* CaMgCdSb2 (space group Cm): LDA hole effective mass (harmonic mean over directions) 0.170 m0, mixing energy relative to CaMg$_{2}$Sb$_{2}$ and CaCd$_{2}$Sb$_{2}$ in the P$\bar{3}$m1 structure -11.91 meV per atom
* Cs2AsCl5 (space group I4mm): r2SCAN hole effective mass (harmonic mean over directions) 2.619 m0
* rhombohedral AgIPbSe (space group R3m): PBEsol (remark: doubtful) hole effective mass (harmonic mean over directions) 0.360 m0
* orthorhombic ordered Zn$_{0.25}$Cd$_{0.75}$S$_{0.5}$Te$_{0.5}$ (space group Fmm2): LDA+U hole effective mass (harmonic mean over directions) 0.193 m0
* rhombohedral Cu$_{3}$Se$_{3}$TaTe (space group R3m): TM hole effective mass (harmonic mean over directions) 0.506 m0
* monoclinic ordered MgSbS$_{2}$Br$_{0.5}$Cl$_{0.5}$ (space group Cm): SCAN hole effective mass (harmonic mean over directions) 2.087 m0, mixing energy relative to MgSbS$_{2}$Br and MgSbS$_{2}$Cl in the C2/m structure -1.253 meV per atom
* rhombohedral BaNa$_{4}$P$_{2}$ (space group R$\bar{3}$m): PBEsol hole effective mass (harmonic mean over directions) 0.714 m0, Hill shear modulus 19.03 GPa, Hill-averaged Young's modulus 47.37 GPa, elastic constant C$_{11}$ 64.80 GPa, elastic constant C$_{12}$ 22.81 GPa
* hexagonal LiTaTe$_{2}$ (space group P6$_{3}$/mmc): optB88-vdW hole effective mass (harmonic mean over directions) 0.900 m0
* ScAs3Te6 (space group R3m): vdW-DF-cx hole effective mass (harmonic mean over directions) 0.377 m0
* BaCaAuSb (space group F-43m): mTASK hole effective mass (harmonic mean over directions) 0.227 m0
* triclinic Ge$_{2}$S$_{5}$SnTe (space group P1): SOGGA (remark: doubtful: the gap is so narrow that the bands may be inverted) hole effective mass (harmonic mean over directions) 0.800 m0
* triclinic ordered KCaI$_{0.5}$Br$_{2.5}$ (space group P1): r2SCAN+rVV10 (remark: doubtful) hole effective mass (harmonic mean over directions) 2.871 m0